1. aqueous half-reaction [Co(OH)3(H2O)3] + e⁻ ⇌ [Co(OH)3(H2O)2]⁻ + H2O: ωB97M-V/SMD//B3LYP-D4 with 12 explicit outer waters (remark: the method's mean absolute error on like measurements is 0.19 V) standard reduction potential vs. SHE 0.85 V
2. aqueous half-reaction [Cu(OH)3(H2O)] + H2O + e⁻ ⇌ [Cu(OH)3(H2O)2]⁻: PBE0-D3(BJ)/SMD//B3LYP-D4 with 12 explicit outer waters (remark: the method's mean absolute error on like measurements is 0.19 V) standard reduction potential vs. SHE 1.67 V
3. aqueous half-reaction [MoOF4(H2O)] + H⁺ + e⁻ ⇌ [MoOF3(HF)(H2O)]: PBE0-D3(BJ)/SMD//B3LYP-D4 with no outer waters (remark: the same calculation in ωB97M-V/SMD missed its lab check; the method's mean absolute error on like measurements is 0.38 V) standard reduction potential vs. SHE 0.33 V
4. aqueous half-reaction [Au(OH)2(H2O)2]⁺ + 2 H⁺ + 2 e⁻ ⇌ [Au(H2O)2]⁺ + 2 H2O: PBE0-D3(BJ)/SMD//B3LYP-D4 with no outer waters (remark: the same calculation in ωB97M-V/SMD missed its lab check; the method's mean absolute error on like measurements is 0.38 V) standard reduction potential vs. SHE 1.42 V
5. aqueous half-reaction [Cu(S2O3)(H2O)3] + e⁻ ⇌ [Cu(S2O3)(H2O)3]⁻, ligand, in any protonation state: thiosulfate: LC-ωPBE-D3(BJ)/SMD//B3LYP-D4 with no outer waters and a literature proton hydration energy (remark: the same calculation in ωB97M-V/SMD missed its lab check; the method's mean absolute error on like measurements is 0.44 V) standard reduction potential vs. SHE 0.49 V
6. aqueous half-reaction [MoO(OH)4]⁻ + H2O + H⁺ + e⁻ ⇌ [Mo(OH)5(H2O)]⁻: r2SCAN-D4/SMD//B3LYP-D4 with no outer waters (remark: the same calculation in ωB97M-V/SMD missed its lab check; the method's mean absolute error on like measurements is 0.26 V) standard reduction potential vs. SHE -1.16 V
7. the aqueous half-reaction [Sb(OH)4(H2O)2]⁺ + 2 e⁻ ⇌ [Sb(OH)4]⁻ + 2 H2O: ωB97M-V/SMD//B3LYP-D4 with 12 explicit outer waters (remark: the method's mean absolute error on like measurements is 0.19 V) standard reduction potential vs. SHE 0.20 V
8. the aqueous half-reaction [Sn(H2PO4)(OH)3(H2O)2] + 2 e⁻ ⇌ [Sn(HPO4)(OH)2]²⁻ + 3 H2O, ligand, in any protonation state: phosphate: PBE0-D3(BJ)/SMD//B3LYP-D4 with 12 explicit outer waters (remark: the method's mean absolute error on like measurements is 0.19 V) standard reduction potential vs. SHE 0.02 V
9. aqueous half-reaction [Fe(OH)2(H2O)4]⁺ + e⁻ ⇌ [Fe(OH)2(H2O)3] + H2O: ωB97M-V/SMD//B3LYP-D4 with no outer waters and a literature proton hydration energy (remark: this method missed its lab check; the method's mean absolute error on like measurements is 0.49 V) standard reduction potential vs. SHE 0.50 V
10. aqueous half-reaction [MoOF(OH)4]²⁻ + H⁺ + e⁻ ⇌ [MoF(OH)5]²⁻: ωB97M-V/C-PCM//B3LYP-D4 with no outer waters (remark: the same calculation in ωB97M-V/SMD missed its lab check) standard reduction potential vs. SHE -0.33 V
11. aqueous half-reaction [VO2F2]⁻ + H2O + H⁺ + e⁻ ⇌ [VOF2(OH)(H2O)]⁻: LC-ωPBE-D3(BJ)/SMD//B3LYP-D4 with no outer waters (remark: the same calculation in ωB97M-V/SMD missed its lab check; the method's mean absolute error on like measurements is 0.44 V) standard reduction potential vs. SHE 0.56 V
12. the aqueous half-reaction [SeO2(OH)2] + 2 e⁻ ⇌ [SeO3]²⁻ + H2O: ωB97M-V/SMD//B3LYP-D4 with no outer waters and a literature proton hydration energy (remark: this method missed its lab check; the method's mean absolute error on like measurements is 0.49 V) standard reduction potential vs. SHE 0.70 V
13. aqueous half-reaction [RuOF4(OH)]⁻ + 2 H⁺ + 2 e⁻ ⇌ [RuF4(OH)(H2O)]⁻: r2SCAN-D4/SMD//B3LYP-D4 with 12 explicit outer waters (remark: the method's mean absolute error on like measurements is 0.30 V; a closed shell was kept, though an open one is lower) standard reduction potential vs. SHE 1.33 V
14. aqueous half-reaction [Cu(CH4N2O)(H2O)5]²⁺ + e⁻ ⇌ [Cu(CH4N2O)(H2O)2]⁺ + 3 H2O, ligand, in any protonation state: urea: r2SCAN-D4/SMD//B3LYP-D4 with no outer waters and a literature proton hydration energy (remark: the same calculation in ωB97M-V/SMD missed its lab check; the method's mean absolute error on like measurements is 0.26 V) standard reduction potential vs. SHE 0.28 V
15. [Co(C2H6O7P2)(H2O)4]⁺/⁰ couple in water, ligand, in any protonation state: 1-hydroxyethane-1,1-diphosphonate: r2SCAN-D4/SMD//B3LYP-D4 with 12 explicit outer waters (remark: the method's mean absolute error on like measurements is 0.30 V) standard reduction potential vs. SHE 1.15 V
16. the aqueous half-reaction [Pt(OH)4(H2O)2] + 2 H⁺ + 2 e⁻ ⇌ [Pt(OH)2(H2O)2] + 2 H2O: ωB97M-V/C-PCM//B3LYP-D4 with no outer waters (remark: the same calculation in ωB97M-V/SMD missed its lab check) standard reduction potential vs. SHE 1.06 V
17. the aqueous half-reaction [CrO3(OH)]⁻ + 2 H2O + 3 H⁺ + 3 e⁻ ⇌ [Cr(OH)4(H2O)2]⁻: PBE0-D3(BJ)/SMD//B3LYP-D4 with 12 explicit outer waters (remark: the method's mean absolute error on like measurements is 0.19 V) standard reduction potential vs. SHE 1.18 V
18. aqueous half-reaction [MoO2F(OH)(H2O)2] + e⁻ ⇌ [MoOF(OH)3]⁻ + H2O: PBE0-D3(BJ)/SMD//B3LYP-D4 with no outer waters and a literature proton hydration energy (remark: the same calculation in ωB97M-V/SMD missed its lab check; the method's mean absolute error on like measurements is 0.38 V) standard reduction potential vs. SHE 0.04 V
19. aqueous half-reaction [Cu(C2F3O2)(H2O)5]⁺ + e⁻ ⇌ [Cu(C2F3O2)(H2O)3] + 2 H2O, ligand, in any protonation state: trifluoroacetate: PBE0-D3(BJ)/SMD//B3LYP-D4 with no outer waters and a literature proton hydration energy (remark: the same calculation in ωB97M-V/SMD missed its lab check; the method's mean absolute error on like measurements is 0.38 V) standard reduction potential vs. SHE 0.33 V
20. aqueous half-reaction [Co(OH)(H2O)5]²⁺ + e⁻ ⇌ [Co(OH)(H2O)5]⁺: PBE0-D3(BJ)/SMD//B3LYP-D4 with 12 explicit outer waters (remark: the method's mean absolute error on like measurements is 0.19 V) standard reduction potential vs. SHE 1.72 V
21. the aqueous half-reaction [MoO2Cl2(OH)(H2O)]⁻ + H⁺ + e⁻ ⇌ [MoOCl2(OH)2(H2O)]⁻: PBE0-D3(BJ)/SMD//B3LYP-D4 with 12 explicit outer waters (remark: the method's mean absolute error on like measurements is 0.19 V) standard reduction potential vs. SHE 0.36 V
22. aqueous half-reaction [Fe(OH)3(H2O)3] + e⁻ ⇌ [Fe(OH)3(H2O)]⁻ + 2 H2O: r2SCAN-D4/SMD//B3LYP-D4 with no outer waters and a literature proton hydration energy (remark: the same calculation in ωB97M-V/SMD missed its lab check; the method's mean absolute error on like measurements is 0.26 V) standard reduction potential vs. SHE -0.76 V
23. aqueous half-reaction [VOCl2(OH)(H2O)2] + e⁻ ⇌ [VOCl2(OH)(H2O)]⁻ + H2O: ωB97M-V/C-PCM//B3LYP-D4 with no outer waters and a literature proton hydration energy (remark: the same calculation in ωB97M-V/SMD missed its lab check) standard reduction potential vs. SHE 1.39 V
24. aqueous half-reaction [TiCl(H2O)5]³⁺ + e⁻ ⇌ [TiCl(H2O)5]²⁺: r2SCAN-D4/SMD//B3LYP-D4 with no outer waters and a literature proton hydration energy (remark: the same calculation in ωB97M-V/SMD missed its lab check; the method's mean absolute error on like measurements is 0.26 V) standard reduction potential vs. SHE 1.41 V
25. aqueous half-reaction [Sb(OH)4(H2O)2]⁺ + 2 H⁺ + 2 e⁻ ⇌ [Sb(OH)2(H2O)2]⁺ + 2 H2O: ωB97M-V/SMD//B3LYP-D4 with 12 explicit outer waters (remark: the method's mean absolute error on like measurements is 0.19 V) standard reduction potential vs. SHE 0.64 V
26. aqueous half-reaction [SnCl2(H2O)4]²⁺ + 2 e⁻ ⇌ [SnCl2(H2O)2] + 2 H2O: DLPNO-CCSD(T)/CBS//B3LYP-D4 plus ωB97M-V/SMD solvation with no outer waters and a literature proton hydration energy (remark: the same calculation in ωB97M-V/SMD missed its lab check; the method's mean absolute error on like measurements is 0.29 V) standard reduction potential vs. SHE 0.84 V
27. the aqueous half-reaction [Ru(C2H7NO)(H2O)4]³⁺ + e⁻ ⇌ [Ru(C2H7NO)(H2O)4]²⁺, ligand, in any protonation state: ethanolamine: LC-ωPBE-D3(BJ)/SMD//B3LYP-D4 with no outer waters and a literature proton hydration energy (remark: the same calculation in ωB97M-V/SMD missed its lab check; the method's mean absolute error on like measurements is 0.44 V) standard reduction potential vs. SHE 0.61 V
28. aqueous half-reaction [SnF4(OH)2]²⁻ + 2 H⁺ + 2 e⁻ ⇌ [SnF4]²⁻ + 2 H2O: ωB97M-V/SMD//B3LYP-D4 with 12 explicit outer waters (remark: the method's mean absolute error on like measurements is 0.19 V) standard reduction potential vs. SHE 0.06 V
29. aqueous half-reaction [VCl(H2O)5]²⁺ + e⁻ ⇌ [VCl(H2O)5]⁺: PBE0-D3(BJ)/SMD//B3LYP-D4 with no outer waters and a literature proton hydration energy (remark: the same calculation in ωB97M-V/SMD missed its lab check; the method's mean absolute error on like measurements is 0.38 V) standard reduction potential vs. SHE 0.28 V
30. aqueous half-reaction [SnCl(H2O)5]³⁺ + 2 e⁻ ⇌ [SnCl(H2O)3]⁺ + 2 H2O: PBE0-D3(BJ)/SMD//B3LYP-D4 with no outer waters and a literature proton hydration energy (remark: the same calculation in ωB97M-V/SMD missed its lab check; the method's mean absolute error on like measurements is 0.38 V) standard reduction potential vs. SHE 1.16 V
31. [Fe(C3H2O4)(H2O)4]⁺/⁰ couple in water, ligand, in any protonation state: malonate: r2SCAN-D4/SMD//B3LYP-D4 with no outer waters and a literature proton hydration energy (remark: the same calculation in ωB97M-V/SMD missed its lab check; the method's mean absolute error on like measurements is 0.26 V) standard reduction potential vs. SHE 0.22 V
32. aqueous half-reaction [Mn(NH3)6]³⁺ + e⁻ ⇌ [Mn(NH3)6]²⁺: ωB97M-V/C-PCM//B3LYP-D4 with no outer waters and a literature proton hydration energy (remark: the same calculation in ωB97M-V/SMD missed its lab check) standard reduction potential vs. SHE 1.46 V